First-principles data

- amorphous indium gallium zinc oxide with an atomic ratio of In:Ga:Zn = 4:1:1, In atom (with a share of the trapped electrons; neighbours O at 2.25, 2.25, 2.30 and 2.39 Å; nearest metal In at 3.01 Å; 3.86 Å from the defect) at interstitial H (charge -1; as a hydroxyl; nearest metals Ga at 2.5 Å, Zn at 2.7 Å, In at 2.7 Å, Zn at 3.1 Å and In at 3.2 Å): r²SCAN (remark: such values missed their lab check, which had only other elements; a learned potential made the glass; it may ionize in a larger cell; metals trap two of the electrons, and in HSE06 such forms are almost never as stable as charge +1) indium-115 quadrupolar coupling C_Q 175 MHz, η (EFG) 0.77
- clean (110) surface of tungsten, surface W atom (bonded to 10 W, and to Br of the adsorbate; level with the adsorbate-free surface's top heavy atom; one of 4 alike) beside reacted HfBr4 (split into Br2Hf (on W) and 2 × Br (on W)), 0.88 nm⁻² coverage: r2SCAN on r2SCAN+rVV10 geometries (remark: other products may be lower) initial-state Bader charge of W (no core hole) 0.09 e, W Bader charge (core-hole state, incl. hole charge) -0.48 e
- amorphous form of InGaZnO<sub>4</sub>, O atom (bonded to 1 In and 2 Ga; to 1 In and 3 Ga without the defect; 2.02 Å from the defect) at an O vacancy (charge 0; the missing O was bonded to 2 Ga and 1 Zn; nearest metals Ga at 1.3 Å, Zn at 1.9 Å, Ga at 2.5 Å, Ga at 3.1 Å and Zn at 3.4 Å): LAK on r2SCAN geometries (remark: such values missed their lab check; a learned potential made the glass) oxygen-17 quadrupolar coupling C_Q 2.95 MHz
- surface decomposition of SiF<sub>3</sub>CH<sub>3</sub>* to SiF<sub>2</sub>CH<sub>3</sub>* + F* on the Si termination of NbSi<sub>2</sub>(10-12): rev-vdW-DF2 silicon-fluorine distance in the activated complex (bond being broken) 1.77 Å, imaginary frequency of the transition state (magnitude, rigid slab) 78 1/cm, net Bader charge of the adsorbate at the transition state -0.33 e, ZPVE correction to the forward barrier height -0.03 eV
- the gas-phase reaction Cu(hfac)2(OMe2) → Cu(hfac)2 + Me2O, hfac: hexafluoroacetylacetonato: PBE0-D3(BJ) (remark: this method missed its lab check) bond dissociation enthalpy (BDE) at 298 K 48.2 kJ mol⁻¹, entropy of reaction at 298 K and 1 bar 144 J/(mol K)
- tungsten disilicide (space group #139), vacancy-mediated Ti diffusion, substitutional on the W site, paired with V_W: PBEsol on r2SCAN geometries (remark: not checked against measurements; may not be converged with the cell's size) solute–vacancy binding energy (positive = attractive) 0.03 eV
- gas-phase reaction MoOCl4 + Si(NH2)(OSiH3)3 → Mo(OSi(OSiH3)3)(NH2)Cl4, second reactant: a molecular model of an amino group on oxide; surface modeled: silicon oxynitride: transition-state theory with Eckart tunneling on PW6B95-D3(BJ)//ωB97X-D3(BJ) (ωB97X-V for some structures) (remark: not checked against measurements) log₁₀ of the second-order rate constant (cm³ molecule⁻¹ s⁻¹) in the infinite-pressure limit at 100 °C -27.2, log₁₀ of the second-order rate constant (cm³ molecule⁻¹ s⁻¹) in the infinite-pressure limit at 200 °C -25.2, log₁₀ of the second-order rate constant (cm³ molecule⁻¹ s⁻¹) in the infinite-pressure limit at 300 °C -23.8, log₁₀ of the second-order rate constant (cm³ molecule⁻¹ s⁻¹) in the infinite-pressure limit at 400 °C -22.8
- Si-doped t-Hf<sub>0.5</sub>Zr<sub>0.5</sub>O<sub>2</sub> (P42/nmc) with 6.25% cation substitution and 1.56% of O sites vacant, the vacancies left uncompensated, fully relaxed, single Hf<sub>15</sub>Zr<sub>15</sub>Si<sub>2</sub>O<sub>63</sub> SQS: r2SCAN+rVV10 (remark: not checked against measurements; the tetragonal cell is distorted, and is tetragonal only on average) shortest cell edge in the pseudocubic setting 5.035 Å, second-longest pseudocubic lattice parameter 5.054 Å, longest pseudocubic lattice constant 5.192 Å
- dissociative electron attachment to gas-phase HfH<sub>2</sub>F<sub>2</sub> yielding F⁻ and HfH<sub>2</sub>F: ωB97M-V//ωB97X-D3(BJ) (remark: not checked against measurements; a structure keeps a stray imaginary mode) minimum energy thermochemically required for the reaction at 0 K 3.92 eV
- amorphous indium gallium zinc oxide with an atomic ratio of In:Ga:Zn = 1:1:4, Zn atom (bonded to 4 O at 1.85 to 2.25 Å), defect-free, melt-quenched sample 2: LAK on r2SCAN geometries (remark: such values missed their lab check; a learned potential made the glass) C_Q(⁶⁷Zn) 35.0 MHz
- diamond cubic silicon, Sb<sub>Si</sub>, charge state +1: GGA-PBEsol shortest Sb–Si distance around Sb (×4) 2.56 Å, k<sub>stretch</sub>(Sb–Si) for the 4 nearest Si atoms 7.2 eV/Å²
- complex between the products SiCl<sub>3</sub>(CHCH<sub>2</sub>CH<sub>3</sub>) and Si(OH)(OSiH<sub>3</sub>)<sub>3</sub> of the gas-phase reaction of SiCl<sub>3</sub>(CH<sub>2</sub>CH<sub>2</sub>CH<sub>3</sub>) with Si(O)(OSiH<sub>3</sub>)<sub>3</sub>, doublet; second reactant: a molecular model of a non-bridging oxygen, which is an Si-O radical; surface modeled: silica: r2SCAN-D4//ωB97X-D3(BJ) (remark: not checked against measurements) ΔH(298 K) relative to separated reactants -128.9 kJ mol⁻¹
- S replacing Si at the coincidence-lattice interface between Ru(0001) and Si-terminated CoSi<sub>2</sub>(111), most stable site, one solute atom per 0.86 nm², matched at 7:13 surface cells, rotated by 5.2°, Ru strained by 2% and 2%: r²SCAN (remark: an idealized interface, with no sites tried inside the Ru) nearest Co neighbor distance of the S solute 2.25 Å, nearest Ru neighbor distance of the S solute 2.30 Å, nearest Si neighbor distance of the S solute 3.01 Å, QTAIM charge of the S solute -0.62 e, Voronoi volume of the S solute 12.4 Å^3
- clean TiN(100) surface, reaction iPrOH → C3H7O* + H* (by C-H scission, with the H going to the surface's N; iPrOH = isopropanol), 1.16 nm² supercell: rev-vdW-DF2//r2SCAN+rVV10 (remark: not checked against measurements; its electronic state is in doubt) energy change of reaction from isolated reactants to adsorbed products 0.33 eV
- clean α-Al<sub>2</sub>O<sub>3</sub>(0001) slab, C atom (bonded to 3 H and Al, and to Al of the surface; one of 2 alike) of intact adsorbed AlMe2Cl, 0.73 nm⁻² coverage: r2SCAN on r2SCAN+rVV10 geometries initial-state Bader charge of C (no core hole) -0.82 e, C Bader charge (core-hole state, incl. hole charge) -1.43 e, Bader electron gain ΔN of the adsorbate in response to core ionization (overestimates the transferred charge) 0.16, spread of the C 1s initial-state shifts across like atoms (highest minus lowest) 0.12 eV
- wurtzite AlN doped with 33.3% Lu on the cation sites, (0001) film, biaxial strain ε = +3%, one quasi-random cation arrangement in an Al<sub>32</sub>Lu<sub>16</sub>N<sub>48</sub> cell: r²SCAN (remark: not checked against measurements) static relative permittivity ε<sub>r</sub> normal to c at constant strain 9.94, static dielectric tensor component ε<sub>33</sub> at fixed strain 14.17
- amorphous indium gallium zinc oxide with an atomic ratio of In:Ga:Zn = 3:1:2, In atom (bonded to 5 O; to 6 O without the defect; 2.25 Å from the defect) at an O vacancy (charge 0; the missing O was bonded to 4 In; nearest metals In at 1.7 Å, In at 2.1 Å, In at 2.2 Å, In at 2.4 Å and Ga at 3.4 Å): r²SCAN (remark: not checked against measurements; a learned potential made the glass; includes a lasting rearrangement of the glass; with the core hole its sign may differ) initial-state indium 1s core-electron binding energy minus its mean value in the film without defects 0.30 eV, initial-state In 1s core-level shift (CLS) from the same atom's binding energy in the pristine structure -0.03 eV
- CHCHCHC* → CHCHC* + CH* on Al-terminated θ-CuAl<sub>2</sub>(001): rev-vdW-DF2 breaking C–C bond length in the transition state 2.20 Å, imaginary frequency of the transition state (magnitude, rigid slab) 467 1/cm, net Bader charge of the adsorbate at the transition state -3.78 e, ZPVE correction to the forward barrier height -0.09 eV
- Sb adatom on free-standing graphene with a divacancy: r2SCAN+rVV10 (remark: not checked against measurements; leaving the opening costs more) penetration barrier through the sheet from the landing site 0.99 eV
- (100)-oriented β-ZrF<sub>4</sub> surface, ligand transfer F* + AlCl(CH3)2 → Cl* + AlF(CH3)2, which hands Cl to a top Zr atom (originally bonded to 6 F), 1.54 nm² surface cell: transition-state theory on HSE06-D3(BJ)//r2SCAN+rVV10 (remark: r2SCAN+rVV10 missed its lab check on barriers; a higher saddle may lie on the way; a lower path may exist; the products lie above the transition state) log10 of the first-order rate constant in s⁻¹ for reaction of the adsorbed reactant at 150 °C 8.4, log10 of the first-order rate constant in s⁻¹ for reaction of the adsorbed reactant at 250 °C 9.2, log10 of the first-order rate constant in s⁻¹ for reaction of the adsorbed reactant at 350 °C 9.7
- P21/c-phase HfO<sub>2</sub> with 3.12% of cation sites Al, 3.12% of cation sites Sc and 1.56% of O sites vacant to compensate charge, fully relaxed, single Hf<sub>30</sub>AlScO<sub>63</sub> SQS: DFT-LDA (remark: not checked against measurements) ΔE relative to the polar Pca2_1 phase -51.7 meV per formula unit
- Hf(OtBu)4 adsorbed on Ru(0001), with a full layer of H in fcc hollows, coverage 0.63 per nm², intact: r2SCAN+rVV10 shortest nonbonded distance from H of the adsorbed species to Ru of the substrate surface 3.21 Å
- the gas-phase oxidative addition Mo(CO)5 + CH3OH → MoH(CH3O)(CO)5: transition-state theory with Eckart tunneling on r2SCAN-D4//ωB97X-D3(BJ) (remark: the same calculation in ωB97M-V missed its lab check on rates; may be far slower at low pressure) log₁₀ of the second-order rate constant (cm³ molecule⁻¹ s⁻¹) in the infinite-pressure limit at 100 °C -25.9, log₁₀ of the second-order rate constant (cm³ molecule⁻¹ s⁻¹) in the infinite-pressure limit at 200 °C -23.4, log₁₀ of the second-order rate constant (cm³ molecule⁻¹ s⁻¹) in the infinite-pressure limit at 300 °C -21.7, log₁₀ of the second-order rate constant (cm³ molecule⁻¹ s⁻¹) in the infinite-pressure limit at 400 °C -20.4
- missing O atom with 2 F atoms added, near the boundary of amorphous HfO<sub>2</sub> on amorphous InGa<sub>3</sub>Zn<sub>2</sub>O<sub>8</sub>, 2.5 Å into the a-InGa<sub>3</sub>Zn<sub>2</sub>O<sub>8</sub> from interface 1: HSE (remark: one site in one model; not checked against measurements) F binding energy, positive when bound, referenced to 2 separate F_i 5.4 Å into a-InGa<sub>3</sub>Zn<sub>2</sub>O<sub>8</sub>, E<sub>F</sub> at the CBM of a-InGa<sub>3</sub>Zn<sub>2</sub>O<sub>8</sub> 1.94 eV